Simulation summary

BaCu₂BSe₄ (space group I4̄2m, no. 121) / r2SCAN / absorption of a small sphere in water (400 to 700 nm) 4.0 μm²/μm³ / absorption of a small sphere in water (700 to 1350 nm) 11 μm²/μm³
ScIr₂Ga (space group Fm3̄m, no. 225) / r2SCAN / states at the Fermi level per eV per atom of its element (Sc 3d) 0.049 / states at the Fermi level per eV per atom of its element (Ir 5d) 0.12 / states at the Fermi level per eV per atom of its element (Ga 4s) 0.001 / states at the Fermi level per eV per atom of its element (Ga 4p) 0.031